Simulation summary

We ran B3LYP-D4/C-PCM on the transition state in the aqueous cleavage of the Zr-O bond of Zr(OH)3-OZr(OH)3 (a cluster model of ZrO2) by water (helped by NH3) (3 further explicit waters, etchant at 1 mol/L, hydrolysis; at this point: Zr-O breaks) and found that its Zr-O bond distance (bond to the leaving group) is 3.136 Å and its magnitude of the unstable-mode frequency is 103 1/cm.

We ran B3LYP-D4/C-PCM on the first transition state in the aqueous cleavage of the Zr-O bond of Zr(OH)3-OZr(OH)3 (a cluster model of ZrO2) by HF (3 further explicit waters, etchant at 1 mol/L, a path on which the metal first binds the new group; at this point: Zr-F forms) and found that its Zr-O bond distance (bond to the leaving group) is 2.130 Å, its magnitude of the unstable-mode frequency is 107 1/cm, its bond-forming Zr–F distance is 2.958 Å and its attack angle relative to the bond to the leaving group is 74 °.